formula	space group	case	method	lattice strain perpendicular to the (001) planes [%]
stannite copper cadmium germanium selenide	I4̄2m	-1.2% biaxial strain in the (001) plane	r²SCAN	1.623
silver manganese indium telluride AgMn₂InTe₄	I4̄2m	-0.75% biaxial strain in the (001) plane	HSE06	0.981
Al4PAs3	P-4m2	+1% biaxial strain in the (001) plane	r²SCAN	-0.971
chalcopyrite silver aluminum disulfide	-	+1.2% biaxial strain in the (001) plane	r²SCAN	-1.793
strontium platinum hydride Sr₂PtH₄	I4/mmm	-1% biaxial strain in the (001) plane	HSE06	0.545
Ba2Sr2P2O	I4/mmm	-1% biaxial strain in the (001) plane	HSE06	0.538
hafnium germanide Hf₂Ge	I4/mcm	-2% biaxial strain in the (001) plane	r²SCAN	1.094
MoCo	P4/mmm	+2% biaxial strain in the (001) plane	r²SCAN	-1.665
tetragonal scheelite bismuth orthovanadate	I4₁/a	+1% biaxial strain in the (001) plane	r²SCAN	-1.075
Mo-Cr compound MoCr₇	I4/mmm	-1% biaxial strain in the (001) plane	r²SCAN	0.608
PbO	Imm2	+1.6% biaxial strain in the (001) plane	r²SCAN	-2.374
tantalum niobium selenide TaNb₃Se₂	P4mm	-3% biaxial strain in the (001) plane	r2SCAN+D3(BJ)	2.967
chalcopyrite AGS	-	-4.5% biaxial strain in the (001) plane	r²SCAN	6.563
potassium tantalum arsenide KTaAs₂	I4̄2d	-0.8% biaxial strain in the (001) plane	HSE06	1.262
Ba₂MnZn₂As₂O₂	I4/mmm	+0.5% biaxial strain in the (001) plane	r²SCAN	-0.498
Al₃As₂Sb	I4̄m2	-4.5% biaxial strain in the (001) plane	r²SCAN	4.153